crystal; case; functional; remark; initial-state O 1s binding-energy shift caused by the defect (one atom 4.8 Å from the defect's centre) [eV]
SiO2 on (001) silicon; "regular Si-Si bond with added F (charge -1; 0.3 Å into the amorphous SiO2 from the interface; nearest its centre are Si at 1.3 Å, Si at 1.7 Å and F at 1.9 Å) in a stack"; PBEsol on HSE06 geometries; "atoms' shifts narrowly missed their lab check; one small model of the interface; the passivant doesn't stay bonded at the defect"; -0.30